First-principles data

Formula	Space group	System	Theory	Remark	low-frequency dielectric constant
LiN3	R-3m	-	PBEsol	-	8.8
AuRbSe	Cmcm	ε_biax = +2% in the (001) plane, all other strains zero	PBEsol	-	9.0
CdBaAsF	P4/nmm	under uniaxial strain of -0.75% in the [001] direction	PBEsol	doubtful	19.2
BeNaAs	P63/mmc	ε_biax = +2% in the (10-10) plane, all other strains zero	PBEsol	doubtful	12.9
MgHgS2	R3m	-	PBEsol	doubtful	12.5
CuYS2	P3m1	-	PBEsol	-	15.2
ZnCd2MgTe4	Pmm2	-	PBEsol	doubtful	10.7
SnMg2SiN4	I-4	-3% (001) biaxial strain	PBEsol	-	9.2
NbBi2LiO6	R3	-	PBEsol	-	32.2
AlCdPS	R3m	-	PBEsol	-	10.1
MgZn5S4Te2	R3	-	PBEsol	-	9.6
CsKOsO4	I-4	-	PBEsol	-	5.1
Cs2PtC6N6	P-31m	-	PBEsol	-	3.6
BiLuMg2O6	R3	-	PBEsol	-	13.1
tetragonal SrC2	I4/mmm	-	PBEsol	-	9.8
Li2MgSiS2Se2	C2	-	PBEsol	-	7.2